* ordered PdGe$_{0.25}$Si$_{0.75}$ (Pm): DFT (PBE) crystal density 7.832 g/cm3, mean NN distance 2.467 Å, a-axis length 5.667 Å, cell parameter along the b axis 3.498 Å, c 6.231 Å, lattice parameter β (conventional cell) 90.00 °